First-principles data

aminated (001) surface of monoclinic HfO2 with bridging NH2 and OH densities of 3.8 and 3.8 nm⁻², respectively, reaction O-H* + Hf(NMe2)4 → O-Hf(NMe2)3* + HNMe2 (Hf(NMe2)4 = tetrakis(dimethylamido)hafnium), 1.06 nm² supercell | r2SCAN+rVV10 (remark: this method missed its lab check on barriers; a lower path may exist; crowded by its periodic images; the slab has a lower form) | activation barrier (from the adsorbed state): 0.26 eV | transition-state energy (relative to the separated reactants): -1.28 eV
4H-SiC(0001), with one H on each top Si atom, reaction Si-H* + Mo(PhEt)2 → Si-Mo(PhEt)(PhEt·H)* (Mo(PhEt)2 = bis(ethylbenzene)molybdenum), 0.98 nm² cell | rev-vdW-DF2//r2SCAN+rVV10 (remark: r2SCAN+rVV10 missed its lab check on barriers; a higher saddle may lie on the way; a lower path may exist; crowded by its periodic images; on the hexagonally stacked one of this polytype's two terraces; other bonds change too) | activation barrier (from the adsorbed state): 3.12 eV
clean TiN(100) surface, reaction [C5H7N2]* + Ru(tmm)(CO)3 → [C5H7N2]Ru(tmm)(CO)2* + CO (Ru(tmm)(CO)3 = tricarbonyl(trimethylenemethane)ruthenium) at a full inhibitor layer of 1,3-dimethylimidazol-2-ylidene (bound by IMe → C5H7N2* + ½ H2; 3.4 per nm²), 1.78 nm² supercell | r2SCAN+rVV10 (remark: not checked against measurements; from a constrained structure, not a true saddle; its electronic state is in doubt) | activation barrier (from the adsorbed state): 4.07 eV
amorphous WO3 with 4.1 OH per nm² (a model of tungsten's native oxide), carrying the product of O-H* + RuCpEt(CO)2 → O-Ru(C5H5)(CO)2* + C2H6, reaction Ru(C5H5)(CO)2* + H2 → RuH(CO)2* + CpH, 1.46 nm² cell | r2SCAN+rVV10 (remark: not checked against measurements; a lower path may exist; one patch of a glass that a learned potential made; the precursor's own reaction is doubtful) | activation barrier (from the adsorbed state): 1.93 eV | transition-state energy (relative to the separated reactants): 1.83 eV
rutile SnO2(110), hydroxylated (terminal OH: 4.7 nm⁻², bridging OH: 4.7 nm⁻²), reaction O-H* + Ru(EtCp)2 → O-Ru(EtCp)* + EtCpH (Ru(EtCp)2 = bis(ethylcyclopentadienyl)ruthenium), 1.29 nm² supercell | rev-vdW-DF2//r2SCAN+rVV10 (remark: r2SCAN+rVV10 missed its lab check on barriers; an electron probably moves on adsorption; sensitive to the slab's thickness) | activation barrier (from the adsorbed state): 2.09 eV
bare Ru(10-10), reaction MoCl5 → MoCl4* + Cl* at a full inhibitor layer of aniline (bound by aniline → C6H6N* + ½ H2; 3.3 per nm²), 0.92 nm² cell | r2SCAN+rVV10 (remark: not checked against measurements; its electronic state is in doubt; r2SCAN+rVV10's magnetism here may be an artefact; the adsorbed precursor is ionized, so this holds only at about one per cell; the inhibitors move aside, over an unknown barrier) | activation barrier (from the adsorbed state): 0.92 eV
(2×1)-reconstructed Si0.5Ge0.5(100) with each dimer atom capped by one H, reaction Si-H* + MoO2Cl2 → Si-(MoO2Cl2·H)*, 1.22 nm² supercell | r2SCAN+rVV10 (remark: this method missed its lab check on barriers; one random arrangement of the alloy) | activation barrier (from the adsorbed state): 0.65 eV | transition-state energy (relative to the separated reactants): 0.18 eV
clean W(110), reaction [C4H9S]* + Mo(cht)(CO)3 → [C4H9S]Mo(cht)(CO)2* + CO (Mo(cht)(CO)3 = tricarbonyl(cycloheptatriene)molybdenum) at a full inhibitor layer of butanethiol (bound by BuSH → C4H9S* + ½ H2; 6.1 per nm²), 1.48 nm² supercell | rev-vdW-DF2//r2SCAN+rVV10 (remark: not checked against measurements; from a constrained structure, not a true saddle; its electronic state is in doubt) | activation barrier (from the adsorbed state): 8.32 eV
β-Si3N4(0001) with 6.0 OH and 6.0 NH per nm², carrying the product of O-H* + Mo(NtBu)2(NMe2)2 → O-Mo(NtBu)2(NMe2)* + HNMe2, reaction Mo(NtBu)2(NMe2)* + H2 → MoH(NtBu)(NHtBu)(NMe2)*, 1.50 nm² supercell | ωB97M-V//r2SCAN+rVV10 (remark: not checked against measurements; a lower path may exist; the precursor's own reaction is doubtful; the slab has a lower form) | activation barrier (from the adsorbed state): 1.70 eV | transition-state energy (relative to the separated reactants): 1.61 eV
Si(110), with one H on each top Si atom, reaction Ru(tmm)(CO)3 → Ru(tmm)(CO)2* + CO (Ru(tmm)(CO)3 = tricarbonyl(trimethylenemethane)ruthenium), 1.25 nm² cell | rev-vdW-DF2//r2SCAN+rVV10 (remark: r2SCAN+rVV10 missed its lab check on barriers) | activation barrier (from the adsorbed state): 1.78 eV | transition-state energy (relative to the separated reactants): 1.43 eV
alpha-cristobalite SiO2(101) with 4.9 surface NH2 sites/nm², reaction N-H* + Hf(NEtMe)4 → N-Hf(NEtMe)3* + HNEtMe (Hf(NEtMe)4 = tetrakis(ethylmethylamido)hafnium), 1.63 nm² supercell | HSE06-D3(BJ)//r2SCAN+rVV10 (remark: r2SCAN+rVV10 missed its lab check on barriers; the slab has a lower form; the surface is metastable, as it has a lower form) | activation barrier (from the adsorbed state): 0.44 eV | transition-state energy (relative to the separated reactants): -0.52 eV
bare TaN(100), cubic phase, distorted, reaction [C4H9O3P]H* + MoCl5 → [C4H9O3P]MoCl4* + HCl at a full inhibitor layer of butylphosphonic acid (bound by BuPO3H2 → PC4H10O3* + ½ H2; 5.2 per nm²), 1.54 nm² supercell | r2SCAN+rVV10 (remark: not checked against measurements; its electronic state is in doubt; the adsorbed precursor is ionized, so this holds only at about one per cell; the ideal slab's distortion is peculiar to this cell) | activation barrier (from the adsorbed state): 2.66 eV
amorphous Al2O3 surface bearing 7.2 OH groups per nm², reaction Ru(acac)3 → Ru(acac)2* + acac* (Ru(acac)3 = tris(acetylacetonato)ruthenium), 2.22 nm² supercell | HSE06-D3(BJ)//r2SCAN+rVV10 (remark: r2SCAN+rVV10 missed its lab check on barriers; a lower, reacted state exists; one patch of a glass that a learned potential made; the slab has a lower form) | activation barrier (from the adsorbed state): 2.09 eV
bare (001) face of TiSi2 in the C54 structure (Strukturbericht notation), reaction C2H5O* → C2H5* + O* at a full inhibitor layer of ethanol (bound by EtOH → C2H5O* + H*; 5.1 per nm²), 1.57 nm² supercell | RPBE//r2SCAN+rVV10 (remark: r2SCAN+rVV10 missed its lab check on layers' densities and losses; a lower path may exist; other bonds change too; the slab has a lower form) | activation barrier: 1.91 eV
amorphous Ta2O5 (4.7 OH per nm²) after chemisorption of MoO2(acac)2 as O-MoO2(acac)* at O-H* sites with release of acetylacetone (Hacac), reaction MoO2(acac)* + H2 → MoHO2* + Hacac, 1.27 nm² supercell | HSE06-D3(BJ)//r2SCAN+rVV10 (remark: not checked against measurements; one patch of a glass that a learned potential made; the precursor's own reaction is doubtful; the reference surface relaxed to a lower form; the slab has a lower form) | activation barrier (from the adsorbed state): 1.37 eV | transition-state energy (relative to the separated reactants): 1.22 eV | reaction energy (from the separated reactants to the adsorbed products): -0.05 eV | reaction energy (from the separated reactants to the separated products): 1.64 eV | desorption energy of the gaseous product: 1.69 eV
wz-CoO(0001) with 5.7 bridging OH nm⁻², as a model of the native oxide on cobalt, reaction C4H9S* + H2O → BuSH + OH* at a full inhibitor layer of butanethiol (bound by BuSH + OH* → C4H9S* + H2O; 5.7 per nm²), 1.40 nm² supercell | optB88-vdW//r2SCAN+rVV10 (remark: r2SCAN+rVV10 missed its lab check on layers' densities and losses; includes a rearrangement of the surface; this method nearly closes the oxide's gap) | activation barrier (from the adsorbed state): 0.28 eV
clean Co(0001), reaction Ru(cymene)(chd) → Ru(cymene)* + chd* (Ru(cymene)(chd) = (1,3-cyclohexadiene)(p-cymene)ruthenium), 1.47 nm² supercell | r2SCAN+rVV10 (remark: this method missed its lab check on barriers; a lower, reacted state exists) | activation barrier (from the adsorbed state): 1.06 eV
clean Cu(111), reaction Ru(PhEt)(Et-chd) → RuC8H12* + C8H10* (Ru(PhEt)(Et-chd) = (1-ethyl-1,4-cyclohexadiene)(ethylbenzene)ruthenium), 1.48 nm² supercell | RPBE//r2SCAN+rVV10 (remark: r2SCAN+rVV10 missed its lab check on barriers; an approximate top, which may be no true saddle) | activation barrier (from the adsorbed state): 1.30 eV | transition-state energy (relative to the separated reactants): 1.98 eV
bare Si-Co-Si-terminated CoSi2(111) surface, reaction [C4H9S]* + MoCl5 → Cl* + [C4H9S]MoCl4 at a full inhibitor layer of butanethiol (bound by BuSH → C4H9S* + H*; 3.6 per nm²), 1.10 nm² supercell | optB88-vdW//r2SCAN+rVV10 (remark: not checked against measurements; the adsorbed precursor is ionized, so this holds only at about one per cell) | activation barrier (from the adsorbed state): 1.93 eV
clean Rh(111), reaction [C4H9S]* + MoCl5 → Cl* + [C4H9S]MoCl4 at a full inhibitor layer of butanethiol (bound by BuSH → C4H9S* + ½ H2; 7.0 per nm²), less one molecule per cell,, 0.99 nm² supercell | optB88-vdW//r2SCAN+rVV10 (remark: not checked against measurements; a higher saddle may lie on the way; a lower path may exist; from a constrained structure, not a true saddle; its electronic state is in doubt; r2SCAN+rVV10's magnetism here may be an artefact; the adsorbed precursor is ionized, so this holds only at about one per cell; the reference layer relaxed to a lower form; the true top may be higher) | activation barrier (from the adsorbed state): 3.93 eV